Compound & Space group & Functional & Remark & E_form [eV atom⁻¹] \\
\hline
Au₆HgPd & I4/mmm & SCAN & doubtful: it includes the strain energy of another functional's geometry & 0.0 \\
As₂Bi₂CdHg & Pm & HSE06 & - & 0.1 \\
InAl2BAs4 & R3m & PBEsol & - & -0.1 \\
Pd₄VW & P4/mmm & SOGGA & - & -0.2 \\
BaSe3 & Cmcm & r2SCAN & - & -1.2 \\
LaNbSe₄ & C2/c & AM05 & doubtful: it includes the strain energy of another functional's geometry & -1.1 \\
CdS₃Se₂Zn₄ & R3m & PBEsol+D3(BJ) & - & -0.7 \\
ordered Mg₀.₇₅Hg₀.₂₅Se & Cmmm & PBEsol & - & -0.9 \\
CrReNi8 & P4/m & HSE06 & - & 0.3 \\
B₂KLiO₄ & I4̄ & SOGGA & - & -2.1 \\
TaW2Mo & Imm2 & RPA@r²SCAN & - & -0.1 \\
CuNiO₂ & Pmmm & N12 & - & -0.5 \\